## near-interface N_O plus H in an a-SiO$_2$/a-InGaZnO$_4$ stack, 6.5 Å into the amorphous InGaZnO4 from interface 1
TASK results
remark: one site in one model; a metastable level in HSE06; the passivant doesn't stay bonded at the defect; includes a wider rearrangement of the stack; an unsure charge correction; the same calculation in HSE06 missed its lab check
(+2/+1) charge transition level above the a-InGaZnO$_4$ VBM: 1.08 eV